First-principles data

[HSE06 at r2SCAN's lattice] wurtzite ZnO in P63mc, interstitial H next to interstitial H, charge 0, C3v symmetry, local vibrational mode: the 3rd highest of 3, mainly a rattling of the whole H2 molecule: harm. freq. = 727 1/cm
[rev-vdW-DF2] (111) face of silicon with one CH3 grafted onto each outermost silicon atom, band of the antisymmetric deformation of CH3 bonded to Si (18 modes per cell), 1.2 nm² cell: intensity-weighted band centre (harmonic) = 1404 1/cm
[r2SCAN meta-GGA] baddeleyite-type HfO2, Sn–Si defect pair (Sn_Hf–Si_Hf), charge -2, C1 symmetry, local vibrational mode: the 2nd highest of 3 (remark: its lab check passed, but had no case like this; the structure may be metastable in r2SCAN): harm. freq. = 884 1/cm, ω_harm (defect ²⁸Si → ³⁰Si) = 877 1/cm
[r2SCAN meta-GGA] wurtzite GaN in P63mc, B on Ga's site next to Mg on Ga's site, charge -1, C1 symmetry, local vibrational mode: the 8th highest of 8, in a phonon gap (remark: its lab check passed, but had no case like this): harm. freq. = 455 1/cm, harmonic vibrational frequency with the defect's ¹¹B replaced by ¹⁰B = 459 1/cm
[HSE06 at r2SCAN's lattice] A-La2O3, H–N defect pair (H_i–N_O), charge 0, at a 6-fold site of O, C3v symmetry, local vibrational mode: the 2nd highest of 2, a bend or wag of H across its bond to N, 2-fold degenerate: harm. freq. = 783 1/cm
[r2SCAN+rVV10] a-SiO2 (4.1 OH/nm²), band of the Si-O stretch of OH bonded to Si (mixed with the motion of the slab's own bonds; 4 modes per cell) at the reacting site before the step O-H* + SiMe2(NMe2)2 → O-SiMe(NMe2)2* + CH4, 1.5 nm² cell (remark: such values missed their lab check in r2SCAN+rVV10; one small patch, and a learned potential made the glass): intensity-weighted band centre (harmonic) = 964 1/cm, ν̃_harm with H replaced by ²H = 918 1/cm
[RPBE] Ge, Sb–N defect pair (Sb_Ge–N_Ge), at the measured lattice, charge 0, C3v symmetry, local vibrational mode: the only one, 2-fold degenerate: harmonic frequency calculated in the 64-atom host supercell with one k-point = 562 1/cm
[PBEsol at r2SCAN's lattice] 4H-SiC in P6_3mc, H–C defect pair (H_i–C_Si), 4H polytype, charge 0, Cs symmetry, local vibrational mode: the 3rd highest of 5, a bend or wag of H across its bond to C: harm. freq. = 973 1/cm
[RPBE at r2SCAN's lattice] monoclinic ZrO2 in P21/c, N on O's site, charge +4, at a 3-fold site of O, C1 symmetry, local vibrational mode: the 2nd highest of 2, an asymmetric O-N-O stretch (remark: its lab check passed, but had no case like this): harm. freq. = 908 1/cm
[ωB97X-D3(BJ)] gaseous SeHF⁻, doublet, anion of: fluorohydridoselenium: harmonic wavenumber of normal mode 1 of 3 in order of increasing frequency = 261 1/cm, harmonic wavenumber of normal mode 2 of 3 in order of increasing frequency = 444 1/cm, harmonic wavenumber of normal mode 3 of 3 in order of increasing frequency = 2485 1/cm
[HSE06-D3(BJ)] β-Si3N4(0001) with 6.0 NH2 and 6.0 NH per nm², band of the Si-Cl stretch of Cl bonded to Si (mixed with the torsion of NH2 bonded to Si; skeletal bend at Si bonded to two C, Cl and N; one mode per cell) at the reacting site after the step N-H* + SiMe3Cl → N-SiMe2Cl* + CH4, 1.5 nm² cell (remark: such values missed their lab check in r2SCAN+rVV10; the product may have lower forms; less sure, as it couples to atoms that were held): harm. freq. = 470 1/cm
[DFT (PBEsol)] hydroxylated α-Al2O3(0001) surface with 15.3 bridging OH groups per nm², band of the O-H stretch of OH bonded to two Al (the higher in wavenumber of 2 such; 3 modes per cell) at the reacting site before the step O-H* + MoF6 → O-MoF5* + HF, 1.4 nm² cell (remark: such values missed their lab check in r2SCAN+rVV10): intensity-weighted band centre (harmonic) = 3757 1/cm
[ωB97X-D3(BJ)] gaseous POBr⁺, doublet, cation of: bromooxophosphorus: harmonic wavenumber of normal mode 1 of 3 in order of increasing frequency = 235 1/cm, harmonic wavenumber of normal mode 2 of 3 in order of increasing frequency = 425 1/cm, harmonic wavenumber of normal mode 3 of 3 in order of increasing frequency = 1322 1/cm
[r2SCAN+rVV10] hydroxylated tetragonal SrTiO3(001), SrO-ended, with 3.3 OH that bridge two Sr and 3.3 lattice OH per nm², band of the O-H stretch of OH bonded to two Sr (4 modes per cell), 1.2 nm² cell (remark: such values missed their lab check in r2SCAN+rVV10; the real surface's full reconstruction is left out): intensity-weighted band centre (harmonic) = 3842 1/cm, fundamental frequency in the Morse oscillator model = 3654 1/cm, ν̃_harm with H replaced by ²H = 2797 1/cm
[rev-vdW-DF2] GaAs(110) with 1 ML OH atop surface Ga and 1 ML H atop surface As (one per site), band of the bend of OH bonded to Ga (6 modes per cell), 1.4 nm² cell: intensity-weighted band centre (harmonic) = 845 1/cm
[ωB97X-D3(BJ)] gaseous B(OH2), name: aquaboron (remark: the neutral has a lower form): harmonic wavenumber of normal mode 1 of 6 in order of increasing frequency = 167 1/cm, harmonic wavenumber of normal mode 2 of 6 in order of increasing frequency = 348 1/cm, harmonic wavenumber of normal mode 3 of 6 in order of increasing frequency = 545 1/cm, harmonic wavenumber of normal mode 4 of 6 in order of increasing frequency = 1586 1/cm, harmonic wavenumber of normal mode 5 of 6 in order of increasing frequency = 3758 1/cm, harmonic wavenumber of normal mode 6 of 6 in order of increasing frequency = 3872 1/cm